Calculated properties

Compound & Symmetry & Functional & Volume [Å³/atom] \\
\hline
HgZn3S4 & R3m & Stillinger-Weber (force field) & 21.1 \\